Calculated properties

BaGaSi<sub>5</sub> (barium gallium silicide) in Pnma, no. 62 by r²SCAN => magnetic moment 0.00 Bohr magnetons per atom
Ba<sub>2</sub>In<sub>4</sub>AsP<sub>3</sub> in P3m1, no. 156 by HSE => calculated bandgap energy 0.62 eV